Calculated properties

At the r²SCAN level, trigonal CsRbAlF6 (space group #156) shows a 5p orbital population per Cs atom (occupied states) of 5.9, an occupied Cs 5p band centre relative to E_F of -3.88 eV, a 4p orbital population per Rb atom (occupied states) of 6.0, an occupied Rb 4p band centre relative to E_F of -6.85 eV, a 3p orbital population per Al atom (occupied states) of 0.5 and an occupied Al 3p band centre relative to E_F of -2.80 eV.

As measured, Na2BaAl4Si4O16 (banalsite, Ibam) has a refractive index of 1.5695 (at 589 nm, least principal value). At the r2SCAN shifted to the HSE06 gap level, orthorhombic Na2BaAl4Si4O16 (space group #45) shows a refractive index at 589 nm for light polarized along a of 1.56, a refractive index along the b axis at 589 nm of 1.57 and a RI at 589 nm (along c) of 1.56.

At the r²SCAN level, orthorhombic W3Rh5 (space group #65) shows a real permittivity ε′ at 633 nm of -6.1 and an imaginary relative permittivity (2nk) at 633 nm of 42.

According to r²SCAN, Ba2Ag3InGe4 (space group P-4m2) has a 5p orbital population per Ba atom (occupied states) of 6.0, an occupied Ba 5p band centre relative to E_F of -13.54 eV, a 4d orbital population per Ag atom (occupied states) of 9.8, an occupied Ag 4d band centre relative to E_F of -5.06 eV, a 5s orbital population per In atom (occupied states) of 1.1 and an occupied In 5s band centre relative to E_F of -6.07 eV.

According to r²SCAN, hexagonal Mg3Pt2Sn2 (space group #194) has a computed band gap E_g of 0.00 eV.

According to r2SCAN+rVV10, SrCaBi4 (space group Pm) has an E_f of -0.68 eV per atom.

At the r²SCAN level, tetragonal Ca2LaAu3 (space group #123) shows a real permittivity ε′ at 633 nm of -8.7 and an imaginary relative permittivity (2nk) at 633 nm of 6.7.

According to r2SCAN+rVV10, triclinic TlTcHBr6 (space group #1) has a computed minimum vertical gap between the valence and conduction bands of 1.47 eV and a computed band gap with SOC of 1.39 eV.

According to r²SCAN, trigonal La3Cu2Ag (space group #164) has an atomic volume of 25.5 Å^3/atom.

According to r²SCAN, orthorhombic CaPtAu (space group #74) (remark: metallic, and in good metals electrons carry most of the heat) has a Pugh ratio (K/G) of 2.51, a longitudinal sound velocity v_L of 3.91 km/s, a speed of sound (transverse waves) of 1.99 km/s, a Debye velocity of 2.23 km/s, a Debye temperature T_D of 246 K and a κ_min of 0.60 W/m·K.

At the r²SCAN level, rhombohedral Ca2Ag5Zn12 (space group #166) shows a width of the photon-energy range with hyperbolic dispersion of 0.00 eV and an interband ε_2 averaged over 800–2500 nm of 69.

According to r²SCAN, tetragonal LaPd2Al4Si (space group #129) has an interband contribution to ε_2 at 0.5 eV of 79, an interband contribution to ε_2 at 0.75 eV of 41, an interband contribution to ε_2 at 1 eV of 27, an interband contribution to ε_2 at 1.25 eV of 20, an interband contribution to ε_2 at 1.5 eV of 12 and an interband contribution to ε_2 at 2 eV of 13.

At the r²SCAN level, monoclinic C12H16N6O2 (space group #15) shows a r2SCAN E_g w/o SOC of 3.14 eV.

According to r²SCAN, orthorhombic Cs2RbCaF5 (space group #71) has an electron effective mass along b of 0.48 m₀, an effective electron mass in the a direction of 0.49 m₀ and a m_e*[001] of 0.65 m₀.

According to r²SCAN, monoclinic Er2Fe2Si2C (space group #12) has a plasma energy ħω_p of 1.59 eV, a √⟨v_F²⟩ of 2.14 ×10⁵ m/s, a λ × ρ_0 of 46.3 ×10⁻¹⁶ Ω m², an ω_p,min of 1.28 eV, a largest principal plasma frequency of 1.79 eV and a figure of merit ρλ along the optimal transport axis of 36.6 ×10⁻¹⁶ Ω m².

According to r2SCAN+rVV10, Rb3BiS3 (space group P213) has an E_above_hull of 0.0 meV/atom, an atomization energy per atom of 3.18 eV per atom, a ρ_calc of 4.01 g cm⁻³ and a spin-orbit-corrected formation energy per atom of -1.105 eV per atom.